First-principles data

HSE06@PBE gives the (11-20) InGaPAs surface [R3m, no. 160] (8.3 Å thick film) an ionization energy of 5.5 eV. vdW-DF-C09 gives the (0001) surface of beta-Si3N4 [P63/m] (5.8 Å film) an ionization energy of 6.2 eV. PBEsol gives the (110) YScN2 surface [P4/mmm, no. 123] (7.0 Å thick film) an ionization energy of 3.2 eV. PBEsol predicts that the (11-20) In2NAs surface [R3m, no. 160] (7.7 Å thick film) has an ionization energy of 4.8 eV. HSE06@PBE gives the (010) PbSn2O3 surface [P21/m, no. 11] (3.9 Å thick film) an ionization energy of 5.4 eV. Experiment gives InP (F-43m) an ionisation energy of 5.7 eV (sum of gap and electron affinity). HSE06 predicts that the (10-10) wurtzite indium monophosphide surface (14.4 Å thick film) has an ionization energy of 5.5 eV. Measurements on Bi2Te3 (R-3m) find an ionisation energy of 5.3 eV (photoemission threshold). r2SCAN+rVV10 gives a freestanding sheet of Bi2Te3 (dibismuth tritelluride) [R-3m, no. 166] (N = 2 layers) an ionization energy of 5.1 eV. HSE06@PBE predicts that a freestanding sheet of Sb2S3 (diantimony trisulfide) [R-3m, no. 166] (N = 2 layers) has an ionization energy of 5.8 eV.